Compound  System  Method  log10 of the reverse rate constant in s⁻¹ at 300 °C, per site at unit coverages  log10 of the reactive sticking probability at 300 °C
dissociation of adsorbed Si$_{2}$H$_{6}$ into 2 adsorbed SiH$_{3}$ on Mo(110) at a Si precoverage of 10.7 nm⁻²  slab area 1.12 × 10⁻¹⁴ cm² per cell  harmonic transition-state theory on RPBE//rev-vdW-DF2  -5.8  -13.2